DFT results

Experimentally, ZrO2 (tetragonal, P42/nmc) has a smallest direct gap of 5.87 eV (film, nanostructure, 5 nm layers in Al2O3 nanolaminate, Al2O3 absorption subtracted, optical transmission and reflection). When the (100) surface plane of tetragonal zirconium(IV) oxide (5.4 Å thick layer) is calculated with HSE06@PBE, the theoretical minimum direct energy gap is 4.496 eV.

When Ge4S2SeTe (Pm, #6) is calculated with rev-vdW-DF2, the a-axis lattice constant is 8.698 Å, the cell parameter along the b axis is 3.887 Å, the c is 11.07 Å, the density ρ is 4.979 g/cm3, the avg. NN distance r_NN is 2.520 Å and the β angle of the conventional unit cell is 91.65 °.

We ran r²SCAN on substitutional tin on the boron site (Sn_B) (3-fold site) in alpha-BIBO (C2, #5) (sublattice concentration 1/12) and found that its net μ_spin per cell is 1 Bohr magnetons.

We ran PW91 on Rb2ZrF6 (rubidium hexafluorozirconate) (P-3m1, #164) and found that its highest Γ-point phonon frequency of the simulation cell is 561.0 cm^-1.

When a neutral silicon-site vacancy (V_Si) in hexagonal pentatantalum trisilicide (32-atom supercell, Ta-rich conditions) is calculated with PBE (remark: doubtful: it includes the strain energy of another functional's geometry), the E_f is 1.95 eV.

We ran HSE06@PBE on an isolated sheet of Sn2SiGeSe8 and found that its theoretical bandgap is 0.60 eV.

We ran r²SCAN on TiCuAl4 (I-4m2) and found that its electronic DOS in a window of about ±0.4 eV centered on the Fermi energy is 0.407 states/eV per atom.

We ran HSEsol on HgMg2ZnS2Te2 (P1) and found that its theoretical bandgap is 0.99 eV.

We ran rSCAN on CsK3Cl4 (Pm-3m) (remark: doubtful: it includes the strain energy of another functional's geometry) and found that its E_form is -2.16 eV per atom.

When the (10-11) surface plane of Y2TeO6 (R-3, #148) (19.5 Å thick layer) is calculated with HSE06@PBE, the electron affinity (EA) is 2.61 eV.

We ran PET-MAD-S 1.6 (machine-learned potential) on a neutral C vacancy in Ti2CN (R-3m) (28-atom cell, from the pure elements) and found that its E_f is 1.25 eV.

When SnO (P4/nmm) is measured, the electron affinity is 3.8 eV (printed film about 4 nm thick, UPS). We ran PBEsol+D3(BJ) on a sheet of α-SnO (P4/nmm) (1 layer) and found that its electron affinity (EA) is 2.49 eV.